{"compound": "ordered Ga2Se0.5Te2.5", "space_group": "R-3m", "method": "r2SCAN+rVV10", "average DOS within approximately ±0.2 eV of the Fermi level [states/eV per atom]": 0.332}
{"compound": "rhombohedral barium titanate", "system": "+3% uniaxial strain along [0001]", "method": "PW91", "effective mass of electrons [m₀]": 1.28, "measured": "BaTiO3 (P4mm): electron mass = 6.5 m_e (n-type)"}
{"compound": "PtZn3SiS2", "space_group": "R-3m", "method": "DFT-PBEsol", "calculated density [g/cm³]": 6.832, "mean nearest-neighbour (NN) spacing [Å]": 2.360, "a [Å]": 5.880, "unit-cell parameter c [Å]": 11.77, "average nearest-neighbor distance at the 2-coordinate Zn site [Å]": 2.368}
{"compound": "NaLaSn2O6 (sodium lanthanum tin oxide)", "space_group": "P4/mmm", "system": "at 12 GPa", "method": "PBE0", "theoretical bandgap [eV]": 4.57}
{"compound": "CdZnTe2", "space_group": "R3m", "system": "at 2 GPa", "method": "PET-OMat-S (machine-learned potential)", "remark": "without LO-TO splitting", "top zone-centre optical mode [cm⁻¹]": 177}
{"compound": "ordered Ga1.5Al0.5O3", "space_group": "R3", "method": "DFT-PBEsol", "remark": "without LO-TO splitting", "top zone-centre optical mode [cm⁻¹]": 687}
{"compound": "Sb2TaNbS8", "system": "2D form, -1% biaxial strain in its plane", "method": "HSE06+D3(BJ)-ATM", "theoretical bandgap [eV]": 0.00}
{"compound": "Ge2SbGaTe5", "space_group": "P3m1", "system": "-1.5% biaxial strain in the (0001) plane", "method": "rev-vdW-DF2", "ε⊥ (normal to the (0001) plane) [%]": 1.633}
{"compound": "Ni-Cu compound Ni2Cu3", "space_group": "I4/mmm", "system": "+3% uniaxial strain along [110], other dimensions held", "method": "PET-OMAD-S (machine-learned potential)", "energy relative to the unstrained structure [meV per atom]": 6.299, "σ (uniaxial, tension positive) [GPa]": 6.070}
{"compound": "LuGa2AlO6 (lutetium gallium aluminum oxide)", "space_group": "R3", "method": "DFT-PBE", "effective mass of electrons [m₀]": 0.33}
{"compound": "RuNbO4 (ruthenium niobium oxide)", "space_group": "Cmmm", "method": "DFT-PBE", "longest O–X distance (X = first-shell neighbor) [Å]": 2.046}
{"compound": "W2Mo2SeS7", "space_group": "Cm", "method": "DFT-PBE", "remark": "doubtful", "effective mass of electrons [m₀]": 0.56}
{"compound": "Si5CGe4", "space_group": "Imm2", "method": "DFT (LDA)", "remark": "without LO-TO splitting", "top zone-centre optical mode [cm⁻¹]": 738}
{"compound": "Hg2SSe", "space_group": "P3m1", "method": "Stillinger-Weber (force field)", "atomic volume [Å3/atom]": 26.6}
{"compound": "ordered PbS0.5Se0.5", "space_group": "P4/mmm", "system": "+2% uniaxial strain along [001], other dimensions held", "method": "DFT-PBE", "energy relative to the unstrained structure [meV per atom]": 3.803, "σ (uniaxial, tension positive) [GPa]": 2.083}
{"compound": "alpha-NaOH", "space_group": "Cmcm", "system": "+3% biaxial strain in the (001) plane", "method": "GW (G0W0 from PBE)", "theoretical direct band gap [eV]": 5.682}